Computed values

Crystal  Case  Theory  Remark  Charge transition level (CTL) +1/0 with the β-Ga2O3 VBM set to zero [eV]
O vacancy with 2 N in place of 2 O beside it near the interface of amorphous Al2O3 on β-Ga2O3(-201)  distance from interface 1 into the amorphous Al2O3: 1.1 Å  HISS  one site in one model; a metastable level in HSE06; the defect moves or rebonds away from this site; includes a wider rearrangement of the stack; the same calculation in HSE06 missed its lab check  3.90
an O vacancy near the interface of amorphous SiO2 on β-Ga2O3(010)  5.8 Å into the amorphous SiO2 from interface 1, at a site bonded to 2 Si  r2SCAN meta-GGA  one site in one model; a metastable level in HSE06; the same calculation in HSE06 missed its lab check  0.94